Crystal & Symmetry & Case & Theory & Remark & Result & expt. \\
\hline
CdZn2WAs4 & I-42m & on the lattice of MgZn2WAs4 & DFT (PBEsol) & - & density of states N(E) averaged over approximately E_F ± 0.2 eV 0.201 states/eV per atom & - \\
Al₅C₃N & P6₃mc & +1% [11-20] uniaxial strain, lateral dimensions fixed & DFT (PBEsol) & - & total energy per atom referenced to zero strain 1.154 meV atom⁻¹; uniaxial stress (tension positive) 3.234 GPa & - \\
MgMnP & P4/nmm & - & PBEsol+SOC & - & density of states N(E) averaged over approximately E_F ± 0.2 eV 0.394 states/eV per atom; maximum local spin moment 2.049 Bohr magnetons; magnitude of the largest atomic orbital magnetic moment 0.014 Bohr magnetons & - \\
Cu₅Ga & Cmmm & ε_biax = +2% in the (001) plane & r2SCAN-L & - & density of states N(E) averaged over approximately E_F ± 0.2 eV 0.327 states/eV per atom & - \\
Li₃PS₃ & R3m & - & HSE06 hybrid DFT & - & formation energy -0.99 eV atom⁻¹ & - \\
Ba₂SrNa & P4mm & at the lattice parameters of Ba₂SrCa & OFR2 & - & density of states N(E) averaged over approximately E_F ± 0.2 eV 1.237 states/eV per atom; mean magnitude of the group velocity on the Fermi surface 2.718 10⁵ m/s & - \\
WTiSe₃Te & P3m1 & - & r2SCAN+D3(BJ) & - & V/N 22.3 Å³/atom & - \\
ZrTiAu₈ & P4/m & - & EAM (force field) & - & Voigt–Reuss–Hill shear modulus 20.15 GPa; E_Hill 57.62 GPa; maximum phonon frequency at Γ (simulation cell) 178.5 cm-1; mixing energy relative to TiAu₄ and ZrAu₄ in the I4/m structure -4.835 meV atom⁻¹; Poisson's ratio ν_H in the Hill approximation 0.430; longitudinal wave velocity of the polycrystalline aggregate 3.231 km s⁻¹ & - \\
Na3P & P6/mmm & - & HSE06 hybrid DFT & doubtful: it includes the strain energy of another functional's geometry & formation energy -0.32 eV atom⁻¹ & Na3P (Na3As type, P63/mmc): formation enthalpy -32 kcal/mol, or -0.347 eV/atom \\
Hg₂Mg₃S₃Te₂ & R3m & - & DFT (PBEsol) & - & formation energy -0.74 eV atom⁻¹ & - \\
RuNi₂Si₃ & P4/mmm & - & MACE-MPA-0 (machine-learned potential) & - & V/N 11.6 Å³/atom & - \\
Ca₆Te₂S₃Se & C2 & - & r2SCAN meta-GGA & - & direction-averaged hole mass m_h (harmonic mean) 0.473 m₀ & - \\
Zr₆Al₂GaN₃ & C2/m & - & r2SCAN meta-GGA & - & ρ_calc 6.052 g/cm^3; mean nearest-neighbour (NN) spacing 2.439 Å; lattice parameter a 5.622 Å; b-axis length 9.729 Å; c-axis lattice parameter 7.392 Å; β (conventional cell) 104.6 deg & - \\
Mn₂FeSi₃ & Cmmm & - & r2SCAN meta-GGA & - & V/N 13.5 Å³/atom & - \\
Zr₃RhGa₅ & P-62m & - & DFT (PBEsol) & - & elastic constant C33 218.2 GPa; elastic constant C44 109.5 GPa; Poisson's ratio ν_H in the Hill approximation 0.271; longitudinal wave velocity of the polycrystalline aggregate 5.488 km s⁻¹; v_t (polycrystal) 3.077 km s⁻¹; Debye temperature from elastic wave velocities 397.7 K & - \\
RbTlCuAuI₄ & C2 & +1% [100] uniaxial strain, lateral dimensions fixed & r2SCAN meta-GGA & - & total energy per atom referenced to zero strain 0.279 meV atom⁻¹; uniaxial stress (tension positive) 0.222 GPa & - \\
AgVF₆ & C2/m & +2% uniaxial deformation along [010] & DFT (PBEsol) & - & calculated band gap E_g 1.07 eV & - \\
Zr4RuCu & Cmmm & +1% biaxial strain in the (100) plane & PET-OMAD-S (machine-learned potential) & - & V/N 18.8 Å³/atom & - \\
Y₂SeH₄ & R-3m & - & HSE06 hybrid DFT & - & elastic constant C13 29.79 GPa; elastic constant C33 183.9 GPa; elastic constant C44 50.14 GPa; Poisson's ratio ν_H in the Hill approximation 0.206; longitudinal wave velocity of the polycrystalline aggregate 5.849 km s⁻¹; v_t (polycrystal) 3.558 km s⁻¹ & - \\
2H-ZnS & - & +1.5% uniaxial deformation along [1-100] & r2SCAN meta-GGA & - & lattice thermal conductivity (κ_xx + κ_yy + κ_zz)/3 at 300 K 32.42 W/mK; lattice thermal conductivity perpendicular to the c axis at 300 K 32.46 W/mK; lattice thermal conductivity parallel to c (300 K) 32.35 W/mK; directionally averaged lattice thermal conductivity at 300 K without isotope scattering 35.53 W/mK & unstrained ZnS (cubic, F-43m): thermal conductivity 0.27 W/(cm K) (300 K); unstrained ZnS (phase not stated): thermal conductivity 0.27 W/(cm K) (300 K, pulse method); unstrained ZnS (wurtzite, P63mc): thermal conductivity 27 W/(m K) (in the basal plane) \\
BeCd₂Te₃ & P3m1 & ε_biax = -2.4% in the (0001) plane & r2SCAN meta-GGA & without LO-TO splitting & highest phonon wavenumber at q = 0 (without LO–TO splitting) 475 cm-1 & - \\
NiCuSb₂ & P-3m1 & ε_biax = +1% in the (11-20) plane & rev-vdW-DF2 & - & density of states N(E) averaged over approximately E_F ± 0.2 eV 0.414 states/eV per atom; mean magnitude of the group velocity on the Fermi surface 6.893 10⁵ m/s; total energy per atom referenced to zero strain 1.600 meV atom⁻¹; average in-plane stress (tensile positive) 1.278 GPa & - \\
GaAlN₂ & P4/mmm & +3% uniaxial deformation along [100] & HSE06 hybrid DFT & - & calculated band gap E_g 2.42 eV & - \\
WRu₂Li & Fm-3m & at the lattice parameters of WRu₂Zn & revTPSS & - & density of states N(E) averaged over approximately E_F ± 0.2 eV 0.776 states/eV per atom; mean magnitude of the group velocity on the Fermi surface 3.944 10⁵ m/s & - \\
ZrTiW2N2 & Amm2 & - & DFT (PBEsol) & - & lowest zone-center optical phonon frequency (negative if imaginary) -50.53 cm-1 & - \\
ZnSeO₄ & I4₁/a & - & r2SCAN+rVV10 & - & V/N 11.4 Å³/atom & - \\
Ba2MgH6 & P-3m1 & - & DFT (PBEsol) & without LO-TO splitting & highest phonon wavenumber at q = 0 (without LO–TO splitting) 1196 cm-1 & - \\
Cd₂Zn₃S₂Te₃ & R3m & 1.5 GPa & MACE-MPA-0 (machine-learned potential) & - & lowest zone-center optical phonon frequency (negative if imaginary) 21.11 cm-1 & - \\
YRh₂NiB & P4/mmm & - & HSE06 hybrid DFT & - & density of states N(E) averaged over approximately E_F ± 0.2 eV 0.051 states/eV per atom & - \\
BaSrNF & R3m & - & EV93 & doubtful & direction-averaged hole mass m_h (harmonic mean) 4.530 m₀ & - \\
Ga₄AlP₄Sb & Imm2 & ε_biax = -3% in the (001) plane & DFT-LDA & - & total energy per atom referenced to zero strain 16.86 meV atom⁻¹; average in-plane stress (tensile positive) -4.415 GPa & - \\
SnBr₂ & C2/m & - & BEEF-vdW & - & calculated band gap E_g 2.19 eV & SnBr2 (Pnma): band gap 3.4 eV \\